DFT results

DFT-r2SCAN predicts that orthorhombic RhScSi2 (space group Pnma) has a Si a-axis RMS displacement at 298 K of 0.070 angstrom, a root mean square displacement (RMSD) of Si along the crystallographic b axis at 298 K of 0.071 angstrom and a root-mean-square displacement of silicon along the c axis at 298 K of 0.068 angstrom.
DFT-r2SCAN predicts that tetragonal U4LuO4S5 (space group I4/mmm) has a formation energy per atom of -2.80 eV per atom.
DFT-r2SCAN gives kesterite SnBeCu2Se4 (at 600 K) a κL of 2.8 W/m·K, an isotopically pure κph of 2.8 W/m·K, a κph with boundary scattering for 100 nm grains of 1.7 W/m·K, a lattice thermal diffusivity (D_lat) of 1.5 mm²/s, an isochoric volumetric heat capacity of 1.88 MJ/(m³ K) and a heat-capacity-weighted anharmonic linewidth-to-frequency ratio in percent of 5.2.
r2SCAN and HSE06 predicts that monoclinic V2CuO6 (space group C2/c) has a frequency of the strongest IR mode of 649 1/cm, an integrated intensity of the strongest infrared absorption band of 4895 km/mol, a ΣI_IR of 10870 km/mol and a wavenumber of the highest-lying longitudinal polar phonon of 1033 1/cm.
DFT-r2SCAN gives trigonal SrSiTeO6 (space group P312) a refractive index n⊥ for polarisation normal to c of 1.816 and a refractive index nc (E ∥ c) of 1.677.
r2SCAN+rVV10 predicts that Ge4TeSe3 (space group R3m) has a polar well depth ΔE per atom (upper bound) of 35.7 meV atom⁻¹ and an energy of the nonpolar reference structure relative to the polar phase of 35.7 meV atom⁻¹.
r2SCAN+rVV10 gives orthorhombic In2YbSe4 (space group Cccm) (at 300 K) an ω at 50% κph accumulation of 28 1/cm and an ω at 90% κph accumulation of 110 1/cm.
r2SCAN+rVV10 predicts that trigonal InSb4Te7 (space group P-3m1) has a N(EF) including spin-orbit coupling of 0.27 per eV per atom.